Calculated properties

- N diffusion along the Σ11 (332)[1-10] symmetric tilt grain boundary in bcc Mo: RPBE (remark: the same calculation in r2SCAN missed its lab check) relative energy of substitutional N, referenced to the most stable N state there 2.11 eV, energy penalty for interstitial occupancy by N relative to its most stable state there 0.00 eV